Simulation summary

[rev-vdW-DF2] CHOH(a) → CH(a) + OH(a) on Ir(111) precovered with 5.8 × 10¹⁴ CH₃C/cm², 1.03 nm² cell: C-O bond length in the transition state (breaking bond) = 2.07 Å, rigid-slab imaginary frequency at the first-order saddle point, given as a positive number = 322 1/cm, net QTAIM charge on the adsorbate in the transition state = -0.55 e, zero-point energy contribution to the forward activation barrier = -0.08 eV